Computed values

With optB88-vdW//rev-vdW-DF2, we obtain for the surface reaction CNH₂(ads) → NH₂(ads) + C(ads) on carbon-covered Rh(111) (4.0 C atoms/nm²) (1.01 nm² cell) (remark: the same calculation in rev-vdW-DF2 missed its lab check on clean surfaces' barriers; the layer rearranges into a higher form than its reference, and a lower one may exist) an E_a from the adsorbed reactant of 1.96 eV, a reverse activation energy relative to the separately adsorbed products of 1.04 eV and a change in transition-state energy from the clean surface, with both energies relative to the gas of 0.37 eV. With DD-r2SCAN, we obtain for interstitial Co in monoclinic HfO2 [P21/c] (net spin 0 μB at charge -1 and 1 μB at charge -2) (remark: one charge is never the lowest (negative U); one vibration describes it poorly; from an extrapolated curve; such values missed their lab check) a Huang–Rhys S of the final charge state -2 after a vertical transition at the geometry of charge state -1 of 43. With HSE06 ΔSCF, we obtain for a Si atom (bonded to 3 Si at 2.35 to 2.50 Å; 2.1 Å from the defect's centre; 3.7 Å into the Si from the interface) at a Si vacancy (charge 0; 4.8 Å into the Si from the interface) in a stack of SiO₂/Si(001) stack (structure 3) (remark: atoms' shifts narrowly missed their lab check; one small model of the interface; the frozen core made Si's shifts 12% too large in test molecules) a ΔBE (Si 2p, same atom, with defect minus without) of 0.19 eV. Calculations on the reaction O-H* + Ru(chd)(CO)3 → O-Ru(CO)3(chd·H)* (Ru(chd)(CO)3 = tricarbonyl(1,3-cyclohexadiene)ruthenium) at a full inhibitor layer of acetic acid (bound by AcOH + OH* → C2H3O2* + H2O; 3.4 per nm²), less one molecule per cell, on amorphous SiO2 with 4.1 OH per nm² (1.45 nm² cell) with r2SCAN+rVV10 (remark: an unconfirmed saddle; one patch of a glass that a learned potential made; the slab has a lower form) yield a d_TS(H–C), reacting atoms of 1.12 angstrom, a d_TS(Ru–O), reacting atoms of 2.65 angstrom, a d_TS(O–H), reacting atoms of 1.85 angstrom and a d_TS(Ru–C), reacting atoms of 2.61 angstrom. Calculations on Σ3 (441)/(225)[1-10] asymmetric tilt grain boundary in fcc Ag with RPBE (remark: not checked against measurements) yield a separation energy of 1.14 J/m^2. Calculations on the GeCl₃⁻ + NH₂⁺ ion-pair channel of gas-phase GeCl₃(NH₂) under electron impact with CCSD(T)//ωB97X-D3(BJ) (remark: not checked against measurements) yield an E_th (thermochemical, 0 K) of 10.93 eV. Calculations on an O atom (of a hydroxyl; neighbours Zn at 1.98 Å (which has 4 O), In at 2.17 Å (5 O), Zn at 2.33 Å (5 O); H at 0.996 Å; 1.0 Å from the defect) at interstitial H (charge +1; as a hydroxyl; nearest metals Zn at 2.5 Å, In at 2.6 Å, Zn at 2.6 Å, Zn at 2.6 Å and Zn at 2.6 Å) in amorphous In-Zn oxide (In:Zn = 1:3) with LAK ΔSCF on r2SCAN geometries (remark: a learned potential made the glass; without the cell's charged background, about 0.2 eV higher per unit of positive charge) yield an O 1s core-level binding energy shift relative to the O average in the defect-free film of 1.92 eV. Calculations on a shorted capacitor of tetragonal (P4mm) PbTiO3 (001) between Pt(001) electrodes (17 cation planes thick, ending in TiO2, at -3% biaxial strain, fcc Pt strained to fit the film, abrupt single-domain model, planes counted from the interface that the polarization points away from) with r2SCAN+rVV10 (remark: not checked against measurements) yield a LDOS at E_F (cation plane 1) of 0.031 per eV per cation, a LDOS at E_F (cation plane 2) of 0.0021 per eV per cation, a LDOS at E_F (cation plane 3) of 0.00033 per eV per cation, a LDOS at E_F (cation plane 4) of 3.3e-05 per eV per cation, a LDOS at E_F (cation plane 5) of 7.4e-06 per eV per cation and a LDOS at E_F (cation plane 6) of 1.4e-06 per eV per cation. With transition-state theory on optB88-vdW//r2SCAN+rVV10, we obtain for tricarbonyl(trimethylenemethane)ruthenium adsorbed on a full inhibitor layer of ethanol (bound by EtOH → C2H5O* + ½ H2; 5.7 per nm²) on clean Ru(0001) (1.57 nm² cell, gas at 10 Pa) (remark: not checked against measurements; it binds more strongly between the inhibitors; rates may be too high at low temperature; with estimated vibrations) a log₁₀ of the equilibrium fractional surface coverage of the undissociated molecule at 250 °C, reactions excluded of -9.0. Calculations on Ir_Al in wurtzite aluminum nitride with G0W0 from r2SCAN + r2SCAN relaxation energies (remark: spin-orbit coupling matters here, and is left out; less sure for a partly filled d or f shell; a charge may not be stable; an unsure finite-size correction; the host's gap may be too narrow; not converged with the cell's size; not checked against measurements) yield an E(3−/4−) - E_VBM of 5.96 eV. Calculations on the gas-phase ion-pair process e⁻ + Mn(OAc)₂ → Mn(OAc)⁺ + OAc⁻ + e⁻ with ωB97M-V//ωB97X-D3(BJ) (remark: not checked against measurements) yield an E_th (thermochemical, 0 K) of 8.69 eV. Calculations on a single Co adatom on Co(0001) with 3% in-plane biaxial tension with RPBE yield a d_min(adatom–Co) at the saddle point of the lowest-energy hopping path of 2.24 angstrom, an adatom z coordinate at the saddle point of the easiest hop, with the clean surface's topmost atom at z = 0 of 1.70 angstrom, a Bader charge at the transition state of the lowest-barrier hop of 0.02 e and an absolute Hirshfeld spin moment of the adatom at the saddle point of the easiest hop of 2.18 μ_B. Calculations on rock-salt Al₀.₆₇Sc₀.₃₃N with 6.25% of the cations replaced by Zn and 2.08% of the N atoms removed for charge neutrality (stress-free, one quasi-random Al29Sc16Zn3N47 cell) with LDA (remark: not checked against measurements) yield an a-axis lattice constant of 4.193 angstrom. With HSE06-D3(BJ)//r2SCAN+rVV10, we obtain for the reaction Hf* + 4 F* + 3 HCOOH(g) → Hf vacancy + HfF(HCOO)3(g) + 3 HF(g) at a top Hf atom (originally bonded to already come out onto the surface, 6.3 Å from its site, and has 6 F) on surface-fluorinated monoclinic HfO₂(-111) (F coverage: 18.3 atoms/nm²) (in a rebuilt form of the surface, 1.31 nm² cell) (remark: r2SCAN+rVV10 missed its lab check on which materials etch; the surface has many rebuilt forms, and lower ones may exist; the surface is metastable, as it has a lower form) a ΔE_overall per atom removed of 3.12 eV. With optB88-vdW//rev-vdW-DF2, we obtain for the reaction Sc(Me-amd)Cp2(g) + 3 Al(C2H5)3(g) → Al3Sc(s) + 12/5 CpH(g) + 9 C2H4(g) + 2 HCN(g) + 29/5 H2(g) (Me-amd: N,N'-dimethylacetamidinate) (remark: this method missed its lab check, putting depositions too far uphill) a ΔE_elec of reaction of 14.67 eV, a Gibbs free energy of reaction at 200 °C and 1 bar partial pressure of each gas of 3.25 eV, a Gibbs free energy of reaction at 300 °C and 1 bar partial pressure of each gas of 1.26 eV and a Gibbs free energy of reaction at 400 °C and 1 bar partial pressure of each gas of -0.72 eV. Calculations on Ti₂TlC MAX phase (r2SCAN structure) with r2SCAN with spin–orbit coupling yield an average Fermi velocity of 5.18 ×10⁵ m/s. Calculations on [Ga(C₃H₅O₃)(H₂O)₄]²⁺ in aqueous solution (octahedral, singlet, ligand bound by 1 alcohol OH and 1 carboxyl O, protonated at coordinated alcohol O; ligand, in any protonation state: L-lactate) with ωB97M-V/SMD//B3LYP-D4 with no outer waters yield an IAO partial charge of Ga of 1.40 e, an intrinsic atomic orbital charge on the L-lactate ligand of -0.4 e, an average IAO charge per water ligand of 0.25 e and a partial charge on the most positive H atom from intrinsic atomic orbital analysis of 0.460 e. Calculations on the reaction HCl(g) → Cl(surface) + 1/2 H2(g) on bare NiAl(110) following chlorine adsorption, 13.0 × 10¹⁴ cm⁻² Cl added (0.92 nm² cell) with RPBE//r2SCAN+rVV10 (remark: r2SCAN+rVV10 missed its lab check; a rebuilt layer, which a real surface needn't reach) yield an avg. reaction energy, zero to current coverage of -0.58 eV. Calculations on a Ga atom (bonded to 5 O; 3.88 Å from the defect) at interstitial H (charge -1; as H on metal; nearest metals In at 2.1 Å, In at 2.1 Å, Zn at 2.7 Å, Ga at 2.7 Å and In at 2.7 Å) in InGaZnO₄ with an amorphous structure with r2SCAN (remark: not checked against measurements; a learned potential made the glass; usually not the lowest form at this charge; without the cell's charged background, about 0.2 eV higher per unit of positive charge; with the core hole its sign may differ) yield an initial-state Ga 1s core-level shift (CLS) from the mean Ga binding energy in the defect-free film of 0.22 eV and an initial-state Ga 1s core-level shift (CLS) from the same atom's binding energy in the pristine structure of 0.00 eV. Calculations on W migration by the vacancy mechanism in CoSi2 [Fm-3m] (on Co's site, paired with a vacancy of Co) with optB86b-vdW on r2SCAN geometries (remark: the same calculation in r2SCAN missed its lab check; an upper bound; a lower path may be missing) yield an E_a for diffusion at constant c_v of 1.49 eV. Calculations on H_i near the interface of nitrided SiO₂ with polar-face 4H-SiC (1.9 Å into the amorphous SiO2 from interface 1, the Si face, (0001), of 4H-SiC against nitrided SiO2, bonded to 1 N at charge +1, bonded to 1 Si at charge -1) with HISS (remark: one site in one model; the same calculation in HSE06 missed its lab check) yield an effective Hubbard correlation energy U of the defect at charge 0 of -3.25 eV. Calculations on CF₃(ads) on Pt(111) with RPBE//rev-vdW-DF2 (remark: the same calculation in rev-vdW-DF2 missed its lab check) yield an E_form (ref. HF(g), CH₄(g), H₂(g)) of 2.91 eV. Calculations on the initial uptake of tricarbonyl(trimethylenemethane)ruthenium after the inhibitor butanal (100 Pa; a full layer wherever it stays) on uncovered Ru(0001) compared with a SiOCH surrogate, methylated amorphous SiO₂ carrying 2.8 Si-bound CH₃ and 1.4 OH per nm² (precursor at 10 Pa) with transition-state theory on r2SCAN+rVV10 (no better than guessing on published processes) (remark: this method missed its lab check on sticking probabilities; first steps on ideal surfaces, not a film's selectivity; one patch of a glass that a learned potential made; the slab may have a lower form; this approach missed its lab check on selectivity; uptake on Ru(0001) may be too high; uptake on SiOCH may be too low) yield a log10(R_Ru(0001)/R_SiOCH) for uptake at 150 °C of 0.0. Calculations on the gas-phase reaction RhF3 + H2 → RhHF2 + HF with transition-state theory on ωB97M-V//PBE0-D3(BJ) (remark: not checked against measurements; unsure, as CCSD(T) disagrees; oxidative addition wasn't searched) yield a log10 of the effective first-order rate constant in s⁻¹ for 100 Pa of coreactant at 200 °C of 0.8, a log10 of the effective first-order rate constant in s⁻¹ for 100 Pa of coreactant at 300 °C of 1.3 and a log10 of the effective first-order rate constant in s⁻¹ for 100 Pa of coreactant at 400 °C of 1.7.